DFT results

When AlHI2 on θ-CuAl2(101), Al/Cu termination is calculated with detailed balance with unit sticking on rev-vdW-DF2 (remark: this method missed its lab check on binding energies), the log10 of the thermal desorption rate constant k_des in s⁻¹ at 200 °C is -1.2, the log10 of the thermal desorption rate constant k_des in s⁻¹ at 300 °C is 1.9 and the log10 of the thermal desorption rate constant k_des in s⁻¹ at 400 °C is 4.0.